{"compound": "(010)-oriented monoclinic ordered PdGe0.5Si0.5 surface", "space_group": "P21/m", "system": "5.2 Å thin film", "method": "DFT-PBE", "remark": "doubtful", "density of states within about 0.2 eV of the Fermi level [states/eV per atom]": 0.409}
{"compound": "(001)-oriented B20 PtAl surface", "system": "7.4 Å thin film", "method": "DFT-r2SCAN", "density of states within about 0.2 eV of the Fermi level [states/eV per atom]": 0.324}